N on O's site in a stack of amorphous HfO2 between TiN(111) electrodes with 5.2 more O per nm², 1.3 Å from the electrode's outer plane at interface 1, at a site bonded to 1 Hf + 3 Ti, 8.6×10¹³ per cm² / LAK (remark: one site in one model; includes a wider rearrangement of the stack; not checked against measurements) / formation energy at the electrode's Fermi level (against N2 molecules and O2 molecules) 0.36 eV
reaction Mo((CH3)3CN)2Cl2(g) + 3/4 (CH3)2NNH2(g) → Mo(s) + 5/2 CH3C(CH3)NH(g) + 3/4 CH3NCH2(g) + 1/4 CH3CN(g) + 2 HCl(g) / RPBE//rev-vdW-DF2 (remark: this method missed its lab check, putting depositions too far uphill) / electronic reaction energy 2.29 eV / reaction free energy with each gas at 1 bar (200 °C) -0.99 eV / reaction free energy with each gas at 1 bar (300 °C) -1.59 eV / reaction free energy with each gas at 1 bar (400 °C) -2.19 eV
tetragonal MoSi2 (moly disilicide) (I4/mmm), Cu at the Si position / DFT-PBEsol (remark: not checked against measurements) / formation energy relative to that of Cu's most stable site (extreme Mo-rich limit, where a native defect costs no energy) 0.00 eV / formation energy relative to that of Cu's most stable site (extreme Si-rich limit, where a native defect costs no energy) 3.16 eV / formation energy relative to that of Cu's most stable site (chemical potentials midway between their two extremes) 0.00 eV
homogeneous gas-phase silylation step NbF5 + SiH2Cl2 → Nb(SiHCl2)F4 + HF / r²SCAN-D4//ωB97X-D3(BJ) (remark: not checked against measurements; the saddle lies below the separated products) / activation enthalpy at 298 K (from separated reactants, singlet path) 150.0 kJ/mol
hexagonal WC (tungsten monocarbide) (P-6m2), freestanding nanowire (growth direction [10-10], diameter 0.97 nm), 36 atoms per repeat, as W18C18 / PBEsol on rescaled r²SCAN geometries (remark: this method missed its lab check on elements' work functions) / work function 4.42 eV
SiHF2_ad → SiF2_ad + H_ad on RhSi(011) (MnP-type, Si-terminated, axes b < a < c) / r²SCAN+rVV10//rev-vdW-DF2 (remark: the same calculation in rev-vdW-DF2 missed its lab check) / activation barrier from the adsorbed reactant 0.29 eV
gas-phase dissociative electron attachment e⁻ + GaMe2(SiH3) → GaMe2⁻ + SiH3 / ωB97M-V//ωB97X-D3(BJ) (remark: not checked against measurements) / thermochemical threshold energy at 0 K 1.99 eV
β-Si3N4(0001) with 6.0 Cl and 6.0 NH per nm², Mo(CO)6 adsorbed, 1.50 nm² cell / r²SCAN+rVV10 / shortest distance from the molecule's O to the surface's Cl 3.37 Å / net Bader charge of the adsorbed molecule -0.02 e